Calculated properties

AlInNb<sub>6</sub> (Pm-3); r²SCAN; Nb 4d PDOS at E<sub>F</sub> (states/eV/Nb atom) 1.51; In 5s PDOS at E<sub>F</sub> (states/eV/In atom) 0.047; In 5p PDOS at E<sub>F</sub> (states/eV/In atom) 0.45; Al 3p PDOS at E<sub>F</sub> (states/eV/Al atom) 0.44
PdTeSe<sub>2</sub> (P2/c); r²SCAN; Pd 4d PDOS at E<sub>F</sub> (states/eV/Pd atom) 0.40; Te 5s PDOS at E<sub>F</sub> (states/eV/Te atom) 0.021; Te 5p PDOS at E<sub>F</sub> (states/eV/Te atom) 0.73; Se 4p PDOS at E<sub>F</sub> (states/eV/Se atom) 0.37
AuBe5-type ZrNi5 (F-43m); r²SCAN; Zr 4d PDOS at E<sub>F</sub> (states/eV/Zr atom) 0.31; Ni 3d PDOS at E<sub>F</sub> (states/eV/Ni atom) 0.69
Mg<sub>7</sub>Y (Fm-3m); r²SCAN; Y 4d PDOS at E<sub>F</sub> (states/eV/Y atom) 1.60
Zn<sub>2</sub>Ni<sub>9</sub>Ca (P4/mbm); r²SCAN; Ca 3d PDOS at E<sub>F</sub> (states/eV/Ca atom) 0.18; Ni 3d PDOS at E<sub>F</sub> (states/eV/Ni atom) 0.63; Zn 3d PDOS at E<sub>F</sub> (states/eV/Zn atom) 0.009
SrIn2Bi (P4/mmm); r²SCAN+rVV10; Sr 4d PDOS at E<sub>F</sub> (states/eV/Sr atom) 0.28; In 5s PDOS at E<sub>F</sub> (states/eV/In atom) 0.11; In 5p PDOS at E<sub>F</sub> (states/eV/In atom) 0.37; Bi 6s PDOS at E<sub>F</sub> (states/eV/Bi atom) 0.040; Bi 6p PDOS at E<sub>F</sub> (states/eV/Bi atom) 0.34
Zn<sub>3</sub>AgCa<sub>4</sub> (R-3m); r²SCAN; Ca 3d PDOS at E<sub>F</sub> (states/eV/Ca atom) 0.56; Ag 4d PDOS at E<sub>F</sub> (states/eV/Ag atom) 0.028; Zn 3d PDOS at E<sub>F</sub> (states/eV/Zn atom) 0.005
FeMn (Pmma); r²SCAN; Mn 3d PDOS at E<sub>F</sub> (states/eV/Mn atom) 0.37; Fe 3d PDOS at E<sub>F</sub> (states/eV/Fe atom) 0.50